| Compound | Space group | Case | Theory | Remark | Conductivity relative to bulk at the same constant relaxation time |
|---|---|---|---|---|---|
| Pd2Si | P-62m | free-standing 0.19 nm thick (0001) film, 1 atomic layer, both faces Pd/Si-terminated and cut 1.75 Å above the next Pd/Si layer, 300 K, current along [11-20] | r²SCAN | not checked against measurements | 4.13 |